## Cd2Fe3O8 (C2)
r²SCAN+U results
mean atoms-in-molecules (AIM) charge on Cd: 1.40 e
mean atoms-in-molecules (AIM) charge on Fe: 1.96 e
mean atoms-in-molecules (AIM) charge on O: -1.08 e

## Sr2MgPt4Ga3 intermetallic (P-4m2)
DFT-r2SCAN results
mean atoms-in-molecules (AIM) charge on Sr: 1.42 e
mean atoms-in-molecules (AIM) charge on Mg: 1.56 e
mean atoms-in-molecules (AIM) charge on Pt: -1.37 e
mean atoms-in-molecules (AIM) charge on Ga: 0.37 e

## CaFe2Al9 intermetallic (P6/mmm)
DFT-r2SCAN results
mean atoms-in-molecules (AIM) charge on Ca: 1.40 e
mean atoms-in-molecules (AIM) charge on Fe: -4.90 e
mean atoms-in-molecules (AIM) charge on Al: 0.93 e

## CsAuBr2Cl (I4/mmm)
r²SCAN+rVV10 results
mean atoms-in-molecules (AIM) charge on Cs: 0.87 e
mean atoms-in-molecules (AIM) charge on Au: 0.46 e
mean atoms-in-molecules (AIM) charge on Br: -0.39 e
mean atoms-in-molecules (AIM) charge on Cl: -0.55 e

## CaLaCo4B4 (P4/mmm)
DFT-r2SCAN results
mean atoms-in-molecules (AIM) charge on Ca: 1.42 e
mean atoms-in-molecules (AIM) charge on La: 1.53 e
mean atoms-in-molecules (AIM) charge on Co: -0.16 e
mean atoms-in-molecules (AIM) charge on B: -0.58 e

## Li3Cr2HfS6 (C2/m)
DFT-r2SCAN results
mean atoms-in-molecules (AIM) charge on Li: 0.90 e
mean atoms-in-molecules (AIM) charge on Cr: 1.35 e
mean atoms-in-molecules (AIM) charge on Hf: 2.26 e
mean atoms-in-molecules (AIM) charge on S: -1.28 e

## Rb2HPO3 (Pnma)
DFT-r2SCAN results
mean atoms-in-molecules (AIM) charge on Rb: 0.88 e
mean atoms-in-molecules (AIM) charge on H: -0.65 e
mean atoms-in-molecules (AIM) charge on P: 3.65 e
mean atoms-in-molecules (AIM) charge on O: -1.59 e

## Y2Cu3Sn6 intermetallic (I4mm)
DFT-r2SCAN results
mean atoms-in-molecules (AIM) charge on Y: 1.65 e
mean atoms-in-molecules (AIM) charge on Cu: -0.47 e
mean atoms-in-molecules (AIM) charge on Sn: -0.31 e

## PdCuZn2 (Pmmn)
DFT-r2SCAN results
mean atoms-in-molecules (AIM) charge on Pd: -0.62 e
mean atoms-in-molecules (AIM) charge on Cu: -0.01 e
mean atoms-in-molecules (AIM) charge on Zn: 0.32 e

## RhIr (R-3m)
DFT-r2SCAN results
mean atoms-in-molecules (AIM) charge on Rh: 0.10 e
mean atoms-in-molecules (AIM) charge on Ir: -0.10 e

## Cs3KAs2O5 (Cm)
DFT-r2SCAN results
mean atoms-in-molecules (AIM) charge on Cs: 0.84 e
mean atoms-in-molecules (AIM) charge on K: 0.87 e
mean atoms-in-molecules (AIM) charge on As: 1.60 e
mean atoms-in-molecules (AIM) charge on O: -1.32 e

## FeSb (iron antimonide) (Pmma)
r²SCAN+rVV10 results
mean atoms-in-molecules (AIM) charge on Fe: 0.09 e
mean atoms-in-molecules (AIM) charge on Sb: -0.09 e